Simulation summary

[r2SCAN+rVV10] α-quartz SiO₂(0001) with 9.7 geminal silanols per nm², band of the Si-O stretch of OH bonded to Si (2 modes per cell) at the reacting site before the step O-H* + HfCl4 → O-HfCl3* + HCl, 1.4 nm² supercell (remark: not checked against measurements): infrared intensity per cell for polarization perpendicular to the surface = 110 km/mol